Simulation summary

Compound	System	Method	Remark	Stable charge across the gap of Si0.75Ge0.25 [e]
germanium vacancy (V_Ge) near the interface of SiO2 with (001)-oriented Si0.75Ge0.25 biaxially strained to match silicon	at a depth of 0.5 Å in the Si0.75Ge0.25 from interface 1, with 1 Ge + 3 Si as nearest neighbors	HISS	one site in one model; shallow levels aren't counted; includes a wider rearrangement of the stack	0.00
Si dangling bond (backed by two Si and one Ge) with added F near the interface of HfO2/SiO2 on Si0.75Ge0.25(001) strained to Si	0.5 Å into the Si0.75Ge0.25 from interface 1, its upper (001) face against SiO2	hybrid DFT (HSE06)	one site in one model; shallow levels aren't counted; a lower structure may be missing	0.00